zirconium silicide (ZrSi$_2$) in #63, vacancy-mediated migration of Sb, replacing Si, paired with a vacancy on the Si sublattice, axis lengths c < a < b by r2SCAN meta-GGA => Bader charge on Sb at the saddle point -0.53 e, μ(Sb) at the transition state 0 μ_B, relaxation volume at the saddle point 7.4 Å^3, nearest antimony-silicon distance at the transition state 2.74 Å, nearest antimony-zirconium distance at the transition state 2.85 Å
titanium silicide (TiSi) in #62, vacancy-mediated migration of Sb, Si-site substitution plus Si vacancy, b < c < a cell convention by r2SCAN meta-GGA => Bader charge on Sb at the saddle point -1.17 e, μ(Sb) at the transition state 0.01 μ_B, relaxation volume at the saddle point 17.2 Å^3, nearest antimony-silicon distance at the transition state 2.53 Å, nearest antimony-titanium distance at the transition state 2.71 Å
tantalum carbide (TaC) in #225, Sb$_{Ta}$ by r2SCAN meta-GGA => QTAIM atomic charge q(Sb) 1.81 e, Sb site moment, m(Sb) 0 μ_B, relaxation volume 5.5 Å^3, shortest Sb-C interatomic distance 2.24 Å